Within r2SCAN-D4//ωB97X-D3(BJ), gaseous SnMe3(CH2tBu) (name: trimethyl(neopentyl)tin) (remark: not checked against measurements) is found to have a vertical ionization potential of 8.63 eV and an ionization energy (adiabatic) of 7.82 eV.
Within HSE06-D3//r2SCAN+rVV10, SiH3(NEt2) adsorbed on Si0.5Ge0.5(100)-(2×1), with one H on each dimer atom (molecularly adsorbed at 0.82 per nm²) (remark: not checked against measurements; one random arrangement of the alloy) is found to have an electronic adsorption energy ΔE_ads, exothermic negative of -0.61 eV.
Within scalar-relativistic ωB97M-V, an isolated system of one neutral arsenic atom and one neutral krypton atom (lowest state found, E(AB) − E(A) − E(B)) (remark: not checked against measurements) is found to have an interatomic potential energy U(r) at r = 1.3 Å of 46.69 eV, an interatomic potential energy U(r) at r = 1.4 Å of 31.83 eV, an interatomic potential energy U(r) at r = 1.5 Å of 21.77 eV, an interatomic potential energy U(r) at r = 1.6 Å of 14.98 eV, an interatomic potential energy U(r) at r = 1.8 Å of 7.319 eV and an interatomic potential energy U(r) at r = 2 Å of 3.864 eV.
Within LAK on r2SCAN geometries, an O atom (bonded to 1 In, 1 Ga and 1 Zn; to 2 In and 1 Ga without the defect; 2.34 Å from the defect) at an O vacancy (charge +2; the missing O was bonded to 2 Ga and 2 Zn; nearest metals Zn at 1.8 Å, Zn at 2.5 Å, Ga at 2.5 Å, Ga at 2.6 Å and Zn at 3.5 Å) in InGaZnO₄ in a low-density amorphous state at 5.24 g/cm³ (remark: such values missed their lab check; a learned potential made the glass; includes a lasting rearrangement of the glass) is found to have a ¹⁷O NMR quadrupolar coupling parameter C_Q of 5.46 MHz.
isolated Rh atom on substrate-free 1H-WS₂ single layer with a through-thickness S divacancy, one S atom missing from each face at the same lateral site was studied in rev-vdW-DF2 on r2SCAN+rVV10 geometries (remark: the same calculation in r2SCAN+rVV10 missed its lab check), where its binding strength at the deepest site, measured from the isolated atom (positive if bound) equals 4.83 eV, its E_TS (through-sheet penetration, free atom = 0) equals -1.62 eV, its ΔE_min (ref. adatom on pristine sheet) equals -1.84 eV and its energy of the penetration transition state referenced to the adatom on the pristine sheet equals 1.37 eV.
Within HSE06 hybrid DFT, the complex formed by a Si-for-Hf substitution and the H interstitial in o-HfO₂ (Pca2₁) (minimum-energy configuration at every charge state) (remark: not checked against measurements) is found to have a minimum principal component of the elastic dipole tensor, charge state -1, Fermi level at the valence band maximum (positive for expansion) of 8.6 eV, a second-largest principal value of the elastic dipole tensor P_ij at q = -1 with the Fermi level at the valence band edge (positive sign for expansion) of 9.5 eV and a highest elastic dipole principal value for the defect with charge -1, Fermi level at the top of the valence band (expansion positive) of 13.8 eV.
Within r2SCAN+rVV10, the etch step (*O)2Si(OH)2 + HCOOH(g) → (*O)Si(OCHO)(OH)2 + *OH (HCOOH breaking the Si-O back bond; once the site has reacted with 1 H2O) on α-cristobalite SiO₂(101) at a single-silanol coverage of 4.9 groups/nm² (simulation box with 1.63 nm² in-plane area) (remark: charges from the smooth valence density) is found to have a partial charge (Bader) on the reacting silicon at the transition state of 3.23 e and a partial charge (Bader) on the reacting hydrogen at the transition state of 0.69 e.
Within rev-vdW-DF2, (Hf_WV_S) pair in suspended monolayer 2H-WS₂ (remark: a lower bound, as the guest's own compounds aren't counted; not checked against measurements) is found to have an E^f[D^0] at the W-rich limit, with hcp Hf as the Hf reservoir of 1.27 eV and an E^f[D^0] at the S-rich limit, with hcp Hf as the Hf reservoir of 0.03 eV.
A B-for-C substitution in 4H-SiC (4H polytype, charge -1, C3v symmetry, atom: the defect's B, with 4 Si as neighbours) was studied in RPBE at r2SCAN's lattice, where its highest local vibrational mode (LVM) frequency with only this atom allowed to move equals 809 cm⁻¹.
the loss of H⁻ from IrHCl₂ on gas-phase electron attachment to leave neutral IrCl₂ was studied in B2GP-PLYP-D3(BJ)//ωB97X-D3(BJ) (remark: not checked against measurements), where its thermodynamic energy threshold E_thr at 0 K equals 2.18 eV.
The reaction O-H* + BCl3 → O-BCl2* + HCl (first ligand exchange) on hydroxylated α-Al2O3(0001), with 15.3 bridging OH per nm² (1.37 nm² cell) was studied in r2SCAN+rVV10 (remark: this method missed its lab check on barriers), where its forward reaction barrier from the adsorbed state equals 0.35 eV and its apparent barrier referenced to separated reactants equals -1.15 eV.
Within HSE06 hybrid DFT, B4 Ga₀.₇₅Sc₀.₂₅N with 2.08% cation deficiency and 2.08% nitrogen deficiency in the form of charge-compensating vacancies (stress-free, Ga₃₅Sc₁₂N₄₇ SQS supercell, one configuration) is found to have an a of 3.279 Å and a cell length c of 5.218 Å.
the Hf–O cleavage reaction Hf(OH)₃–OSi(OH)₃ + HF + H₃O⁺ in water (hafnium silicate cluster model) (1 M pre-complexed etchant, +3 explicit H2O, new metal-ligand bond forms first) was studied in PBE0-D3(BJ)/SMD//B3LYP-D4 (remark: this method missed its lab check; the change with temperature is unreliable; the metal has fewer neighbors than in many solids, so may react far more easily than its film; the metal may hold too few waters; ωB97M-V's barriers on metals are below measured ones; forms with a further bridge, which can be much lower, were left out), where its log10 of the per-bond transition state theory rate in s⁻¹ at 80 °C with 1 M preformed etchant complex equals 2.6.
Random substitution of copper by silicon in Cu (Fm-3m) (5.8 defects per 100 lattice sites) was studied in GGA-PBEsol, where its closest Si···Si contact equals 2.66 Å, its minimum interatomic distance r_min for Si-Cu pairs equals 2.43 Å and its closest Cu···Cu contact equals 2.46 Å.
the gas-phase dissociation BMe2(StBu) → BMe2 + StBu was studied in PBE0-D3(BJ)//ωB97X-D3(BJ) (remark: not checked against measurements), where its bond dissociation energy at 0 K equals 4.41 eV.
an epitaxial Nb film lattice-matched in plane to bare cubic TaN(100) was studied in rev-vdW-DF2 (remark: the same calculation in r2SCAN+rVV10 missed its lab check on wetting; a layer relaxed to another structure in this method; a soft, vacancy-free slab, unlike the real crystal; the slab's layers can slide, which moves energies by 0.2 eV), where its formation energy per atom of monolayer 3 relative to the unstrained bulk metal equals -0.03 eV.